{"compound": "FeTlB2O6", "space_group": "R-3", "system": "on the lattice of InFeB2O6", "method": "HSE", "remark": "without LO-TO splitting", "ω_max(Γ) [cm⁻¹]": 1282}
{"compound": "Al2Zn4Cd", "space_group": "C2/m", "method": "r²SCAN", "remark": "without LO-TO splitting", "ω_max(Γ) [cm⁻¹]": 432}
{"compound": "Cd2Hg2SeTe3", "space_group": "P3m1", "method": "DFT-LDA", "remark": "without LO-TO splitting", "ω_max(Γ) [cm⁻¹]": 175}
{"compound": "SnBeLi2Se4", "space_group": "I-4", "method": "r²SCAN", "remark": "without LO-TO splitting", "ω_max(Γ) [cm⁻¹]": 464}
{"compound": "Mg8SeSTe6", "space_group": "Pm", "system": "+2% uniaxial strain along [010]", "method": "GGA-PBEsol", "remark": "without LO-TO splitting", "ω_max(Γ) [cm⁻¹]": 313}
{"compound": "Al8Pt3Hg", "space_group": "Pm-3m", "method": "HSE", "remark": "without LO-TO splitting", "ω_max(Γ) [cm⁻¹]": 330}
{"compound": "SiSn", "space_group": "Iba2", "method": "r²SCAN", "remark": "without LO-TO splitting", "ω_max(Γ) [cm⁻¹]": 404}
{"compound": "SnPtCuSc", "space_group": "F-43m", "method": "PET-MAD-S 1.6 (machine-learned potential)", "remark": "without LO-TO splitting", "ω_max(Γ) [cm⁻¹]": 212}
{"compound": "L12 Fe3Ga", "space_group": "Pm-3m", "system": "+1.5% shear strain between [001] and [110]", "method": "r²SCAN", "remark": "without LO-TO splitting", "ω_max(Γ) [cm⁻¹]": 309}
{"compound": "Mo2WTa", "space_group": "C2/m", "method": "SevenNet-0 (machine-learned potential)", "remark": "without LO-TO splitting", "ω_max(Γ) [cm⁻¹]": 190}
{"compound": "CdZn2Te3", "space_group": "Cmc21", "method": "GGA-PBEsol", "remark": "without LO-TO splitting", "ω_max(Γ) [cm⁻¹]": 183}
{"compound": "Ga3La2Ge", "space_group": "Pmm2", "method": "PET-MAD-S 1.6 (machine-learned potential)", "remark": "without LO-TO splitting", "ω_max(Γ) [cm⁻¹]": 250}
{"compound": "ScAgFr2Br2Cl4", "space_group": "I4/mmm", "method": "GGA-PBEsol", "remark": "without LO-TO splitting", "ω_max(Γ) [cm⁻¹]": 280}
{"compound": "MnBa2O2Cl2", "space_group": "I4/mmm", "system": "on the lattice of Sr2MnO2Cl2", "method": "r2SCAN+rVV10", "remark": "without LO-TO splitting", "ω_max(Γ) [cm⁻¹]": 477}
{"compound": "Pd3InSnSe2", "space_group": "R-3m", "method": "PET-OMat-S (machine-learned potential)", "remark": "without LO-TO splitting", "ω_max(Γ) [cm⁻¹]": 249}
{"compound": "Ag4NaCl5", "space_group": "I4/mmm", "method": "HSE", "remark": "without LO-TO splitting", "ω_max(Γ) [cm⁻¹]": 191}